| compound | system | method | remark | ground-state Ga partial charge from intrinsic atomic orbitals [e] |
|---|---|---|---|---|
| Al2O3/GaN(0001) | Ga atom (bonded to 1 O at 1.91 Å, 2 N at 1.92 to 1.93 Å and 1 F at 1.95 Å; bonded to the added F; 0.6 Å into the GaN from the interface at the Ga face (0001) of GaN) at an N vacancy with added F (charge 0; 0.4 Å into the GaN from the interface at the Ga face (0001) of GaN) in a stack | DFT-HSE06 | one small model of the interface; the glass has partly ordered | 1.02 |
| Al2O3 on Ga-terminated GaAs(001) | Ga atom (bonded to 1 O at 2.08 Å and 2 As at 2.62 to 2.66 Å; 0.0 Å from the defect's centre; 0.1 Å into the GaAs from the interface) at a Ga dangling bond (backed by two As and one O) (charge -1; 0.1 Å into the GaAs from the interface) in a stack | DFT-HSE06 | one small model of the interface | 0.08 |